underdense amorphous InGaZnO4 of density 5.53 g/cm³, O atom (bonded to 2 Ga and 1 Zn at 1.87 to 1.97 Å), defect-free, quenched sample 3 by r2SCAN with semicore states (remark: such values missed their lab check; a learned potential made the glass) → ¹⁷O quadrupolar coupling constant C_Q 4.84 MHz